GeSc₂SeTe₃ (space group Imm2, no. 44) (under biaxial strain of +4.5% in the (100) plane) was studied in AM05, where its electron effective mass equals 0.49 m_e.
ordered NbS₀.₅SeTe₀.₅ (space group P3m1, no. 156) was studied in PBE+D3(BJ), where its volume equals 22 Å³/atom.
Within Stillinger-Weber (force field), ordered ZnS₀.₄Se₀.₄Te₀.₂ (space group I4̄m2, no. 119) (+1% [001] uniaxial strain) is found to have an energy relative to the unstrained cell of 0.460 meV/atom and a uniaxial stress, positive in tension of 0.637 GPa.
hafnium mononitride (space group P6₃mc, no. 186) was studied in PBEsol, where its density of states within about 0.2 eV of the Fermi level equals 0.664 states/eV per atom, its mean Fermi velocity equals 4.303 10⁵ m/s, its shear modulus (Hill average) equals 41.92 GPa, its Young's modulus (Hill average) equals 117.5 GPa, its energy relative to the rocksalt structure equals 534.0 meV/atom and its Poisson's ratio (Hill average) equals 0.402. As measured, HfN (cubic, Fm-3m) has a shear modulus of 202 GPa and a Poisson's ratio of 0.25. As measured, HfN (rock salt, Fm-3m) has a Young's modulus of 411 GPa.
Within PBE, ordered Ge₀.₇₅Si₀.₂₅ (space group R3m, no. 160) (+3.6% shear, axes [0001] and [112̄0]) is found to have a lowest optical phonon at the zone centre (negative if imaginary) of 68.17 cm⁻¹.
chromatite (calcium chromate) ((001)-plane biaxial strain: +1.5%, cell clamped out of plane) was studied in PBE, where its mean distance to the nearest neighbour equals 1.796 Å, its shortest distance from Cr to its first shell of neighbours equals 1.660 Å and its longest distance from Cr to its first shell of neighbours equals 1.660 Å.
ordered PbS₀.₂₅Se₀.₂₅Te₀.₅ (space group Pmm2, no. 25) (under biaxial strain of -1.6% in the (010) plane) was studied in PBE, where its energy relative to the unstrained cell equals 6.609 meV/atom and its mean in-plane stress, positive in tension equals -2.194 GPa.
Within MACE-MPA-0 (machine-learned potential), ordered Ga₀.₅Al₀.₅P₀.₅Sb₀.₅ (space group R3m, no. 160) (under biaxial strain of -0.75% in the (0001) plane) is found to have a volume of 25 Å³/atom.
Sc2In2Te3 (space group R-3m) was studied in PBE+D3(BJ), where its volume equals 30 Å³/atom.
NaBiTe2 (space group R-3m) was studied in PBE, where its calculated smallest direct gap equals 1.278 eV.
Within PBE, ZrGe3O8 (space group C222) (-0.5% biaxial strain in the (001) plane) is found to have a volume of 12 Å³/atom.
Within r2SCAN, Sc₂InBN₄ (space group Cm, no. 8) is found to have a hole mass (harmonic mean over directions) of 1.184 m_e.
Within BLYP, ordered Cd₀.₅Zn₀.₅Se (space group P3m1, no. 156) is found to have a lowest optical phonon at the zone centre (negative if imaginary) of 44.47 cm⁻¹.
Within PBEsol, TaGe (space group I-4m2) is found to have a formation energy of 0.2 eV/atom.
ordered Ge₁.₅Si₁.₅N₄ (space group P6̄, no. 174) ((0001)-plane biaxial strain: +2%, cell clamped out of plane) was studied in PBE+D3, where its energy relative to the unstrained cell equals 13.47 meV/atom and its mean in-plane stress, positive in tension equals 9.021 GPa.
Ni₁₁Fe₄Mn (space group Cm, no. 8) (under biaxial strain of +2.4% in the (010) plane) was studied in AM05, where its magnetic moment equals 1.3 μB/atom.
CdPbH₄ (space group P4/mmm, no. 123) (at 8 GPa) was studied in r2SCAN, where its density of states within about 0.2 eV of the Fermi level equals 0.071 states/eV per atom.
TaSiC₂ (space group P3m1, no. 156) (-3% [112̄0] uniaxial strain) was studied in PET-OMat-S (machine-learned potential), where its volume equals 12 Å³/atom.
Within r2SCAN, zinc-blende CdTe (space group F-43m) is found to have an electron effective mass of 0.09 m_e. When it is measured, the electron mass is 0.11 m_e (zincblende, 300 K).
Within PBE, Ni₆TmTe₆Se₂ (space group R3̄, no. 148) is found to have a lattice constant a of 9.711 Å and a lattice constant c of 11.53 Å.
MoAl₂ (space group P3̄m1, no. 164) was studied in PET-OMAD-S (machine-learned potential), where its lowest optical phonon at the zone centre (negative if imaginary) equals 176.4 cm⁻¹.
HfTiO4 (space group P-421m) (-0.8% biaxial strain in the (110) plane) was studied in PBE, where its energy relative to the unstrained cell equals 2.787 meV/atom and its mean in-plane stress, positive in tension equals -4.551 GPa.
Within PBE, TiSmO₂S (space group P4/mmm, no. 123) is found to have a density of 5.723 g/cm³, a mean distance to the nearest neighbour of 2.234 Å, a lattice constant a of 3.962 Å, a lattice constant c of 4.849 Å and a mean distance from the Sm site to its 12 nearest neighbours of 3.021 Å.
Within HSE06@PBE, YInAlN3 (space group Imm2) (at 16 GPa) is found to have a calculated smallest direct gap of 2.928 eV.